With DFT-HSE06, we obtain for BaCaMg [I4mm, tetragonal] (+2% biaxial strain in the (110) plane, other dimensions held) (remark: without LO-TO splitting) a highest optical phonon frequency at Γ of 172 cm-1.